Computed values

With r²SCAN+rVV10 with HSE06 band edges, we obtain for the cubic LaS(100)/tetragonal Ba₃TiS₅(001) contact (remark: this method failed a lab check: a barrier's change between two metals on one substrate) an electron injection barrier of 0.284 eV and a hole injection barrier of 1.92 eV.
With r²SCAN+rVV10 with HSE06 band edges, we obtain for the fcc Ag(111)/trigonal CaO₂H₂(0001) contact (remark: this method failed a lab check: a barrier's change between two metals on one substrate) an electron injection barrier of 3.60 eV and a hole injection barrier of 2.54 eV.
Calculations on Pm-3m HoRh(110) on P213 RuSi(110) with r²SCAN+rVV10 with HSE06 band edges (remark: this method failed a lab check: a barrier's change between two metals on one substrate; 4f levels left out) yield an electron injection barrier of 0.447 eV and a hole injection barrier of 0.249 eV.
Calculations on the tetragonal ZrSiSe(001)/tetragonal ZnSnAs₂(100) contact with r²SCAN+rVV10 with HSE06 band edges (remark: this method failed a lab check: a barrier's change between two metals on one substrate) yield an electron injection barrier of -0.0650 eV and a hole injection barrier of 0.708 eV.
With r²SCAN+rVV10 with HSE06 band edges, we obtain for the 1T-PtTe₂(0001)/cubic ScF₃(110) contact (remark: this method failed a lab check: a barrier's change between two metals on one substrate) an electron injection barrier of 0.805 eV and a hole injection barrier of 7.99 eV.
Calculations on P63/mmc Zr(0001) on Pnma LaCrO3(110) with r²SCAN+rVV10 with HSE06 band edges (remark: this method failed a lab check: a barrier's change between two metals on one substrate) yield an electron injection barrier of 1.61 eV and a hole injection barrier of 2.80 eV.
Calculations on P4/mmm MnPt(110) on F-43m ZnS(110) with r²SCAN+rVV10 with HSE06 band edges (remark: this method failed a lab check: a barrier's change between two metals on one substrate) yield an electron injection barrier of 1.38 eV and a hole injection barrier of 2.02 eV.
With r²SCAN+rVV10 with HSE06 band edges, we obtain for monolayer WSe2 on NiSi2(110) (remark: this method failed a lab check: a barrier's change between two contacts, against spectra) an electron injection barrier of 1.21 eV and a hole injection barrier of 0.540 eV.
With r²SCAN+rVV10 with HSE06 band edges, we obtain for the WC-type MoP(0001)/pyroxene-type BiGaO₃(001) contact, coincidence cell 2 (remark: this method failed a lab check: a barrier's change between two metals on one substrate) an electron injection barrier of 0.957 eV and a hole injection barrier of 1.98 eV.
With r²SCAN+rVV10 with HSE06 band edges, we obtain for the hexagonal YGa₂(101̄1)/tetragonal BaAl₂Te₄(100) contact (remark: this method failed a lab check: a barrier's change between two metals on one substrate) an electron injection barrier of 0.237 eV and a hole injection barrier of 1.77 eV.
With r²SCAN+rVV10 with HSE06 band edges, we obtain for the rutile IrO₂(110)/cubic Mg₂Sn(110) contact (remark: this method failed a lab check: a barrier's change between two metals on one substrate) an electron injection barrier of -0.111 eV and a hole injection barrier of 0.152 eV.
With r²SCAN with HSE06 band edges, we obtain for Fe₅Si₃ on a Si(111) substrate an electron injection barrier of 0.508 eV and a hole injection barrier of 0.611 eV.